First-principles data

formula, symmetry, case, method, result
C2 Ga1 In1 Mn6, "Fm-3m, cubic", +2% uniaxial deformation along [001], DFT-PBEsol, DOS within ~0.2 eV of E_F 0.819 states/eV per atom; spin polarization around the Fermi energy -39.75 %; highest spin magnetic moment among all atomic sites 1.353 Bohr magnetons; strain energy 5.365 meV/atom; longitudinal stress in uniaxial tension (+) or compression (−) 7.496 GPa
Au1 Pd1 Sn1 Zr1, "F-43m, cubic", -, HSE12s, DOS within ~0.2 eV of E_F 0.302 states/eV per atom; Fermi-surface average of v_F 7.912 10⁵ m/s; VRH shear modulus G 21.38 GPa; polycrystalline Young's modulus (Hill) 61.12 GPa; single-crystal elastic constant C11 147.9 GPa; single-crystal elastic constant C12 142.7 GPa